With r²SCAN, we obtain for a randomly mixed alloy of MgxZn1−xSiN2 (x = 0.5) (Pna21) an alloy mixing energy E_mix of -1.0 meV atom⁻¹, an interaction parameter Ω of -0.016 eV per shared site, a mass density of 4.02 g/cm3 and a deviation from Vegard's law, (V − V_Vegard)/V_Vegard of 0.0 %. Calculations on a random alloy of Ga1.917Co0.083O3 (C2/m) with r²SCAN yield an alloy mixing energy E_mix of 2.0 meV atom⁻¹, an interaction parameter Ω of 0.123 eV per shared site, a net spin magnetic moment per atom of 0.00 μB per atom, a mass density of 5.93 g/cm3 and a deviation from Vegard's law, (V − V_Vegard)/V_Vegard of -0.2 %. With r²SCAN, we obtain for a randomly mixed alloy of GaN1−xAsx (x = 0.073) (F-43m) an alloy mixing energy E_mix of 93.2 meV atom⁻¹, an interaction parameter Ω of 2.763 eV per shared site, a mass density of 6.10 g/cm3 and a deviation from Vegard's law, (V − V_Vegard)/V_Vegard of -0.2 %. With r²SCAN, we obtain for a randomly mixed alloy of Pt2Al0.75In2.25 (P-3m1) an alloy mixing energy E_mix of 34.1 meV atom⁻¹, an interaction parameter Ω of 0.303 eV per shared site, a mass density of 11.59 g/cm3 and a deviation from Vegard's law, (V − V_Vegard)/V_Vegard of 0.8 %. Calculations on a randomly mixed alloy of ZnxPb1−xS (x = 0.933) (F-43m) with r²SCAN (remark: The cell didn't keep the structure that is given, since its atoms moved up to 1.1 Å from their sites, so its values are those of a distorted form) yield an alloy mixing energy E_mix of 27.8 meV atom⁻¹, an interaction parameter Ω of 0.893 eV per shared site, a mass density of 4.37 g/cm3 and a deviation from Vegard's law, (V − V_Vegard)/V_Vegard of -0.8 %. With r2SCAN+rVV10, we obtain for a randomly mixed alloy of ZnTe1−xSex (x = 0.756) (F-43m) an alloy mixing energy E_mix of 14.5 meV atom⁻¹, an interaction parameter Ω of 0.157 eV per shared site, a mass density of 5.47 g/cm3 and a deviation from Vegard's law, (V − V_Vegard)/V_Vegard of -0.1 %. Calculations on a random alloy of V5SSe3 (I4/m) with r²SCAN (remark: The cell didn't keep the structure that is given, since the atoms of one kind of site moved 0.16 Å together, so its values are those of a distorted form) yield an alloy mixing energy E_mix of 8.8 meV atom⁻¹, an interaction parameter Ω of 0.105 eV per shared site, a net spin magnetic moment per atom of 0.00 μB per atom, a mass density of 5.41 g/cm3 and a deviation from Vegard's law, (V − V_Vegard)/V_Vegard of 2.4 %. Calculations on a randomly mixed alloy of (GdxBi1−x)2Sn2O7 (x = 0.75) (Fd-3m) with r²SCAN (remark: The cell didn't keep the structure that is given, since the atoms of one kind of site moved 0.09 Å together, so its values are those of a distorted form) yield an alloy mixing energy E_mix of -2.3 meV atom⁻¹, an interaction parameter Ω of -0.068 eV per shared site, a net spin magnetic moment per atom of 0.00 μB per atom, a mass density of 7.87 g/cm3 and a deviation from Vegard's law, (V − V_Vegard)/V_Vegard of 0.2 %. With r²SCAN, we obtain for a randomly mixed alloy of CdxMg1−xCN2 (x = 0.233) (R-3m) an alloy mixing energy E_mix of 6.4 meV atom⁻¹, an interaction parameter Ω of 0.143 eV per shared site, a mass density of 3.09 g/cm3 and a deviation from Vegard's law, (V − V_Vegard)/V_Vegard of 0.1 %. With r²SCAN, we obtain for a random alloy of AgAl0.5Sc0.5O2 (R-3m) an alloy mixing energy E_mix of 35.4 meV atom⁻¹, an interaction parameter Ω of 0.566 eV per shared site, a mass density of 5.92 g/cm3 and a deviation from Vegard's law, (V − V_Vegard)/V_Vegard of -0.2 %. With r²SCAN, we obtain for a randomly mixed alloy of Mn5Si2.25Ge0.75 (P63/mcm) an alloy mixing energy E_mix of 4.7 meV atom⁻¹, an interaction parameter Ω of 0.066 eV per shared site, a net spin magnetic moment per atom of 1.78 μB per atom, a mass density of 6.28 g/cm3 and a deviation from Vegard's law, (V − V_Vegard)/V_Vegard of -0.1 %. With r²SCAN, we obtain for a randomly mixed alloy of ScxMo1−xN (x = 0.625) (Fm-3m) an alloy mixing energy E_mix of -138.4 meV atom⁻¹, an interaction parameter Ω of -1.181 eV per shared site, a net spin magnetic moment per atom of 0.00 μB per atom, a mass density of 6.01 g/cm3 and a deviation from Vegard's law, (V − V_Vegard)/V_Vegard of -1.8 %. Calculations on a randomly mixed alloy of Cu2CdSnTe3.6Se0.4 (I-42m) with r2SCAN+rVV10 yield an alloy mixing energy E_mix of 4.5 meV atom⁻¹, an interaction parameter Ω of 0.100 eV per shared site, a mass density of 6.05 g/cm3 and a deviation from Vegard's law, (V − V_Vegard)/V_Vegard of 0.0 %. Calculations on a random alloy of CuAl0.1Sc0.9O2 (R-3m) with r²SCAN yield an alloy mixing energy E_mix of 13.8 meV atom⁻¹, an interaction parameter Ω of 0.614 eV per shared site, a mass density of 4.64 g/cm3 and a deviation from Vegard's law, (V − V_Vegard)/V_Vegard of 0.0 %. With r²SCAN, we obtain for a random alloy of Cr2Ga0.75Ge0.25C (P63/mmc) an alloy mixing energy E_mix of -1.9 meV atom⁻¹, an interaction parameter Ω of -0.040 eV per shared site, a net spin magnetic moment per atom of 0.00 μB per atom, a mass density of 6.56 g/cm3 and a deviation from Vegard's law, (V − V_Vegard)/V_Vegard of -0.6 %. With r2SCAN+rVV10, we obtain for a randomly mixed alloy of Hf(Se1−xOx)2 (x = 0.074) (P-3m1) (remark: The cell didn't keep the structure that is given, since its atoms moved up to 0.9 Å from their sites, so its values are those of a distorted form) an alloy mixing energy E_mix of 15.6 meV atom⁻¹, an interaction parameter Ω of 0.340 eV per shared site, a mass density of 7.30 g/cm3 and a deviation from Vegard's law, (V − V_Vegard)/V_Vegard of 2.4 %.